Calculated properties

When the Mg-Zr compound Mg2Zr in C2/m is calculated with r2SCAN meta-GGA, the Re εr at 633 nm wavelength is -3.8 and the imaginary part of the dielectric function at 633 nm is 25.

We ran r2SCAN meta-GGA on the Sr-Sc-Pd compound SrSc2Pd9 in R-3m and found that its Re εr at 633 nm wavelength is -6.5 and its imaginary part of the dielectric function at 633 nm is 20.

We ran r2SCAN meta-GGA on the yttrium gallium nitride Y4Ga2N in I4/mmm and found that its Re εr at 633 nm wavelength is -0.78 and its imaginary part of the dielectric function at 633 nm is 13.

We ran r2SCAN meta-GGA on SrIrPdGaSn in P4/nmm and found that its Re εr at 633 nm wavelength is -5.4 and its imaginary part of the dielectric function at 633 nm is 15.